brownmillerite-type dicalcium aluminate, element: Al / r2SCAN-L / average ²⁷Al isotropic chemical shielding σ_iso 557 ppm / site-to-site spread in ²⁷Al shielding 65 ppm